Compound  Symmetry  Case  Functional  Remark  Result
RbSbS2  #2  As_S center (site 3 of 4), 1 out of 16  HSE  -  lattice parameter a 6.668 Å; lattice parameter b 6.712 Å; c-axis length 12.24 Å; mean separation between the doped site and its nearest neighbour (NN) 2.616 Å; change in cell volume per atom 2.592 %
CaRh6Ge3Sb  #187  -  r²SCAN  -  lattice parameter a 7.309 Å; c-axis length 3.837 Å
β-gallium monotelluride  -  Be_Ga center, 1 out of 16  r2SCAN+D3(BJ)  -  lattice parameter a 4.066 Å; c-axis length 16.63 Å; average distance from the dopant site to its 4 nearest neighbors 2.416 Å; change in cell volume per atom -2.392 %
Cu2HgSiS2Se2  #5  -  r²SCAN  -  lattice parameter a 11.89 Å; lattice parameter b 5.608 Å; c-axis length 5.615 Å
dilithium peroxide (LiO)  #12  -  HSE  -  lattice parameter a 5.657 Å; lattice parameter b 3.469 Å; c-axis length 3.883 Å; lattice angle β of the conventional cell 112.4 degrees
Bi3TaO7  C2221  -  r²SCAN  -  lattice parameter a 7.870 Å; lattice parameter b 10.93 Å; c-axis length 7.612 Å
CaPtSiGe2  I4mm  La substituting for Ca, 20% La  r²SCAN  -  lattice parameter a 4.400 Å; c-axis length 9.871 Å; average distance from the dopant site to its 18 nearest neighbors 3.382 Å; change in cell volume per atom 0.580 %
intermetallic TaPd12Sn3  #123  Ga_Sn center (site 2 of 2), 1 out of 6  r²SCAN  -  lattice parameter a 3.967 Å; c-axis length 15.91 Å; average distance from the dopant site to its 12 nearest neighbors 2.801 Å; change in cell volume per atom -1.046 %
intermetallic Ni2In3  #164  Ta_Ni center, 1 out of 12  r²SCAN  -  lattice parameter a 4.436 Å; c-axis length 5.329 Å; average distance from the dopant site to its 11 nearest neighbors 2.814 Å; change in cell volume per atom 3.227 %
intermetallic HfZr3Co4  #47  -  r²SCAN  -  lattice parameter a 3.144 Å; lattice parameter b 4.452 Å; c-axis length 8.965 Å
Ba3In2Sn3  Cmcm  Cd substituting for Sn (9-fold site), 16.7% Cd  r²SCAN  -  lattice parameter a 4.953 Å; lattice parameter b 13.30 Å; c-axis length 17.11 Å; average distance from the dopant site to its 2 nearest neighbors 3.087 Å; change in cell volume per atom 0.439 %
La6P5S  #12  -  r²SCAN  -  lattice parameter a 7.399 Å; lattice parameter b 12.81 Å; c-axis length 7.399 Å
TaNb4  I4/m  -  r²SCAN  -  lattice parameter a 7.393 Å; c-axis length 3.297 Å
H4MnO2Br2  #12  -  GGA-PBEsol  not the ground state  lattice parameter a 7.852 Å; lattice parameter b 8.760 Å; c-axis length 3.859 Å
Sn3SeTe2  #164  P_Se center, 1 out of 4  r²SCAN  -  lattice parameter a 4.385 Å; c-axis length 10.77 Å; average distance from the dopant site to its 6 nearest neighbors 2.891 Å; change in cell volume per atom -2.014 %
TaNbC2  P4/nmm  Mo substituting for Nb, 1 in 8  r²SCAN  -  lattice parameter a 3.155 Å; c-axis length 8.938 Å; average distance from the dopant site to its 6 nearest neighbors 2.233 Å; change in cell volume per atom -0.498 %
MgCu2SiS4  Pmn21  Ga substituting for Mg, 1 in 4  r²SCAN  -  lattice parameter a 7.629 Å; lattice parameter b 6.369 Å; c-axis length 6.154 Å; average distance from the dopant site to its 4 nearest neighbors 2.501 Å; change in cell volume per atom 0.283 %
Y4Sc3InN8  P2/m  -  r²SCAN  -  lattice parameter a 5.769 Å; lattice parameter b 3.345 Å; c-axis length 11.07 Å
Bi4STe5  #1  Sb_Te center (site 5 of 5), 1 out of 15  r2SCAN+D3(BJ)  -  lattice parameter a 4.329 Å; lattice parameter b 7.472 Å; c-axis length 10.54 Å; average distance from the dopant site to its 3 nearest neighbors 3.042 Å; change in cell volume per atom -1.695 %
Y6GaTe5  C2/m  -  r²SCAN  -  lattice parameter a 7.551 Å; lattice parameter b 13.01 Å; c-axis length 7.528 Å
intermetallic Sr2Pt3Zn6  -  (10-10)-oriented slab, slab thickness of about 13 Å, surface indexed in the ordered cell  GGA-PBEsol  -  lattice parameter a 4.100 Å; lattice parameter b 7.705 Å; mean nearest-neighbour distance 2.620 Å; thickness t measured between outermost atomic centres 11.39 Å
Rh8In  I4/mmm  -  r²SCAN  -  lattice parameter a 8.199 Å; c-axis length 3.864 Å; crystallographic density D_x 11.99 g/cm^3; mean nearest-neighbour distance 2.660 Å; separation of the closest pair of atoms 2.621 Å
CsCl-type IrAl  -  Co_Al center, 1 out of 16  r²SCAN  -  lattice parameter a 2.990 Å; average distance from the dopant site to its 8 nearest neighbors 2.611 Å; change in cell volume per atom -0.312 %
Ti3AlN2 MAX phase  -  Mo_Ti center (6-fold site), 1 out of 24  r²SCAN  -  lattice parameter a 2.985 Å; c-axis length 18.48 Å; average distance from the dopant site to its 6 nearest neighbors 2.168 Å; change in cell volume per atom 0.293 %